VTaSe4 (space group Cmmm) by PBE → N(E) within ~0.2 eV of E_F 0.692 states/eV per atom, spin polarisation of the electronic states near the Fermi level 74.14 %, maximum local spin moment 1.595 Bohr magnetons